O dangling bond (backed by two Hf) near the interface of amorphous HfO₂ on monolayer WSe₂, a-HfO₂ side of interface 2, d = 1.0 Å; TASK (remark: one site in one model; shallow levels aren't counted; a metastable neutral radical may be missing); thermodynamically stable charge state over the entire 1L-WSe₂ band gap -1 e
an O dangling bond (backed by two Al) near the interface of amorphous Al2O3 on monolayer WSe2, 1.5 Å into the amorphous Al2O3 from interface 1; HISS (remark: one site in one model; shallow levels aren't counted; a metastable neutral radical may be missing); thermodynamically stable charge state over the entire 1L-WSe₂ band gap -1 e